Simulation summary

TlSe-type KInS2 [I4/mcm], (100) surface, 15.4 Å film; r2SCAN; ionization energy: 6.33 eV
YFeCo3B (yttrium iron cobalt boride) [P6/mmm]; HSEsol; density of states within about 0.4 eV of the Fermi level: 0.338 states/eV per atom; spin polarisation near the Fermi level: -21.77 %; largest spin moment on one atom: 3.047 μB; vs expt.: ordered moment 1.1 μB (for Fe, 300 K, 6i site, neutron diffraction)
As1 Ba1 Ge1 [P-6m2]; r2SCAN; density of states within about 0.2 eV of the Fermi level: 0.407 states/eV per atom; mean Fermi velocity: 7.109 10⁵ m/s
La3CrAl3Ge2 (lanthanum chromium aluminum germanide) [P31m]; PBEsol; density of states within about 0.4 eV of the Fermi level: 0.426 states/eV per atom; spin polarisation near the Fermi level: -7.43 %; largest spin moment on one atom: 2.741 μB
ordered Mg0.5Zn0.5O [P-4m2], neutral magnesium-site vacancy (VMg), 32-atom simulation cell; r2SCAN (remark: doubtful: the run may have ended in a false, metastable or unconverged electronic or spin state); calculated widest gap near the Fermi level: 1.621 eV; calculated gap between filled and empty levels: 0.289 eV; vs expt.: Mg0.5Zn0.5O (alloy): band gap 4.5 eV (film)
SrCuP (strontium copper phosphide) [P-6m2], (11-20) slab, film thickness 14.1 Å; r²SCAN+SOC; density of states within about 0.2 eV of the Fermi level: 0.080 states/eV per atom
TaNiGe [Pnma], (100) surface, 9.3 Å film; N12 (remark: doubtful: it includes the strain energy of another functional's geometry); surface energy: 2.98 J/m²
Pd2Ag5 intermetallic [C2/c], (001) slab, film thickness 3.7 Å; HSE06 (remark: doubtful: it includes the strain energy of another functional's geometry); surface energy: 1.13 J/m²
PdAu7 intermetallic [Fm-3m], neutral palladium-site vacancy (VPd), 32-atom simulation cell; PBEsol; density of states within about 0.4 eV of the Fermi level: 0.294 states/eV per atom
RhCu intermetallic [I41/amd]; mBEEF; density of states within about 0.2 eV of the Fermi level: 1.080 states/eV per atom; mean Fermi velocity: 2.458 10⁵ m/s
PdNiCu [I4mm], (110) surface, 3.7 Å film; vdW-DF-cx; work function: 4.87 eV
ordered K0.5Na0.5Ta0.5Nb0.5S3 [P1]; LDA (remark: doubtful: it includes the strain energy of another functional's geometry); formation energy: -1.12 eV per atom